MgZn4SSe4 (No. 160) was studied in DFT-HSE06, where its theoretical min. direct gap equals 2.593 eV.
Within HISS, BeSiAs2 (Pna21) is found to have a theoretical min. direct gap of 2.073 eV, a reciprocal of the direction-averaged inverse hole effective mass of 0.289 m0, a G_Hill of 68.31 GPa, a Hill-averaged Young's modulus of 163.2 GPa, a Poisson's ratio (Hill) of 0.195 and a v_L (polycrystal) of 6.584 km s⁻¹.